DFT results

compound	space group	functional	formation energy from the elements [eV per atom]
strontium trisulfide (SrS<sub>3</sub>)	P-42<sub>1</sub>m, tetragonal	r2SCAN meta-GGA	-1.19
IrZnZr<sub>2</sub>	Fm-3m, cubic	DFT (PBEsol)	-0.51